Calculated properties

compound  space group  case  functional  remark  result
TaRhGa  P-62m  -  phonons alone in PBEsol, at 300 K, with spin-orbit coupling  -  phonon-limited electrical resistivity at 300 K including spin-orbit coupling 77.07 micro-ohm cm; electron mean free path λ at 300 K (with SOC) 3.3 nm
EuSnI4  P2/c  -  r2SCAN meta-GGA  -  shear modulus 6 GPa; tensile modulus 17 GPa
HfCuSiAs  P4/nmm  -  DFT (PBEsol)  -  magnetization M 0.00 μ_B/atom
MnSb4O12  P2  -  r2SCAN+U  -  V/N 12.3 A^3/atom
CaSi7N10  Pc  -  HSE06 hybrid DFT  -  theoretical Eg (direct) 5.25 eV
Zr3CuO  Cmcm  -  r2SCAN meta-GGA  -  shear modulus 69 GPa; tensile modulus 180 GPa
LaPd5  P6/mmm  (11-21) surface  DFT (PBEsol)  -  surface energy σ 1.51 J/m²
spinel CdIn2O4  Fd-3m  -  HSE06 hybrid DFT  or more  smallest HSE06 direct gap between the first and second conduction bands near the band edge 3 eV